TiO$_{2}$ (rutile), Cc-phase film, (111) orientation, epitaxially clamped to SnO$_{2}$
functional: PBEsol
remark: not checked against measurements
total-energy difference (strained minus stress-free cell): 140.6 meV per formula unit
mean of the two in-plane principal stresses (tension taken as positive): 11.0 GPa
in-plane misfit strain from the basal lattice constant (tensile positive): 3.83 %
in-plane strain ε$_{c}$ imposed through lattice constant c (tensile > 0): 9.26 %

TiO$_{2}$ (rutile), (100) film strained 50% of the way to the lattice of RuO2, space group Pnn2
functional: LDA
remark: not checked against measurements
total-energy difference (strained minus stress-free cell): 26.8 meV per formula unit
mean of the two in-plane principal stresses (tension taken as positive): 4.5 GPa
in-plane misfit strain from the basal lattice constant (tensile positive): -1.33 %
in-plane strain ε$_{c}$ imposed through lattice constant c (tensile > 0): 2.71 %

SrTiO$_{3}$ (perovskite, 4 f.u. cell, 1 Hf in place of Ti), (001) epi layer, fully strained to SrVO$_{3}$, sp. gr. P4
functional: LDA
remark: not checked against measurements; for one orientation of the dopants
total-energy difference (strained minus stress-free cell): 88.4 meV per formula unit
mean of the two in-plane principal stresses (tension taken as positive): -9.4 GPa
biaxial strain (positive = tensile): -3.25 %

TiO$_{2}$ (rutile), (001)-oriented film under -3% biaxial strain, space group P42/mnm
functional: r2SCAN+rVV10
remark: not checked against measurements
total-energy difference (strained minus stress-free cell): 72.1 meV per formula unit
mean of the two in-plane principal stresses (tension taken as positive): -13.0 GPa